Calculated properties

Bi2O2Te (101)/ZrSiO4 (100) interface / r²SCAN+rVV10 with HSE06 band edges / ΔEv (Bi2O2Te relative to ZrSiO4) 3.47 eV
GaAs (100)/Ti2Ga interface / r2SCAN / interfacial energy 0.34 J/m²
C2/c Ba2ZnO3(010) on P-4m2 InGaAs2(100) [zincblende (110)] / r²SCAN+rVV10 with HSE06 band edges / ΔEv (Ba2ZnO3 relative to InGaAs2) -0.72 eV / ΔEc (Ba2ZnO3 relative to InGaAs2) 3.19 eV
TiN (001) on a CuAl2-type Ta2Si (101) substrate / r²SCAN+rVV10 / work of separation 3.02 J/m² / Wad (capped at 2γ_metal) 3.02 J/m² / wetting angle 46 degrees / interface spacing 2.00 Å